DFT results

free-standing rutile (P42/mnm) TiO₂(001) slab with 10 cation layers, 2×2 supercell of 84 Å², on each face 2 O sites each replaced by 2 Cl; r2SCAN+rVV10 (remark: not checked against measurements); longitudinal surface stress along the 9.17 Å edge of the surface cell (negative if compressive) -1.24 N/m; surface stress component perpendicular to the 9.17 Å axis (positive in tension) -1.22 N/m; magnitude of the shear component of the surface stress along the 9.17 Å axis 0.08 N/m